At the HSE06 level, C10H12CuN2O8S2 (P21/c, monoclinic) shows a sizes of the largest moments within atomic spheres (Cu) of 0.75 μB.

At the r2SCAN level, SrZnF4 (P21/c, monoclinic) shows a shear modulus of 24.6 GPa, a Young's modulus of 66.6 GPa, a Poisson ratio of 0.36, a density of 4.58 g/cm³, a hydrostatic bulk modulus of 75.1 GPa and a universal anisotropy index of 1.3.

According to r2SCAN, NbPd6Au5 (Cmmm) has a states at the Fermi level of 0.31 per eV per atom.

According to r2SCAN+rVV10, In2AlCrTe6 (C2/c, monoclinic) has a largest spin moment within a sphere of 3.21 μB.